First-principles data

Calculations on a free-standing (011) film of 5 cation layers cut from polar orthorhombic (Pmn21) HfO2 (indexed on a 3.4 × 5.1 × 3.8 Å cell, in-plane lattice relaxed, with areas as cut, bare, faces named by its polarization as cut) with one-shot HSE06 on r²SCAN+rVV10 orbitals and geometries (remark: not checked against measurements; the film left that phase as it relaxed, and what it became depends on the search; the k-mesh can miss a band edge) yield a surface ionization energy at the positive end of the polarization of 7.66 eV, an IE of the P⁻ face of 7.66 eV, an electron affinity (positive polarization face) of 2.25 eV, an electron affinity χ of the negatively poled surface of 2.25 eV and a calculated band gap (counting any surface states) of 5.4 eV. With r²SCAN+rVV10, we obtain for an unsupported (1̄11) nanosheet comprising 5 cationic layers of m-ZrO₂ (P21/c) (bare surfaces) (remark: the same calculation in HSE06 missed its lab check; the k-mesh can miss a band edge) an ionization energy (IE) from the bulk VBM to the mean vacuum level of the two faces of 7.16 eV. Calculations on an unsupported (001) nanosheet comprising 6 cationic layers of t-Hf₀.₅Zr₀.₅O₂ (P42/nmc) (indices defined for lattice constants 3.6, 3.6, 5.2 Å, hafnium and zirconium occupying alternate planes, double-sided adsorption with 2 HF per side in a 26 Å² cell) with one-shot HSE06 on r²SCAN+rVV10 orbitals and geometries (remark: not checked against measurements; it may have no barrier to the lower form; sensitive to the arrangement of H; only metastable; the k-mesh can miss a band edge) yield an ionisation energy (mean of both faces) of 8.43 eV, an electron affinity referenced to the mean vacuum level of the two surfaces of 2.57 eV and a calculated band gap (counting any surface states) of 5.9 eV.